Computed values

Within HLE16, Na₃TeF (space group Pm3̄m, no. 221) (at a pressure of 6 GPa) is found to have a mean electronic relative permittivity of 3.285, a long-wavelength refractive index (mean over directions) of 1.813 and a birefringence (extraordinary less ordinary index) of 0.000.
BaCuGaSn₂ (space group I4mm, no. 107) was studied in PET-OMat-S (machine-learned potential) (remark: without LO-TO splitting), where its highest zone-center phonon frequency equals 172 cm-1.
Within DFT-PBEsol, NaCd₂InSe₃S (space group Cm, no. 8) is found to have a hole mass (harmonic mean over directions) of 0.319 m_e, a shear modulus (Hill average) of 11.32 GPa, a Young's modulus (Hill average) of 31.13 GPa, a highest zone-centre vibration of the computed cell of 297.9 cm⁻¹, an energy of mixing from NaCd2InS4 and NaCd2InSe4 in the I-42m structure of 1.130 meV/atom and a Poisson's ratio (Hill average) of 0.375.
B82-Zr₂Al (space group P6₃/mmc, no. 194) was studied in DFT-PBEsol (remark: without LO-TO splitting), where its highest zone-center phonon frequency equals 302 cm-1.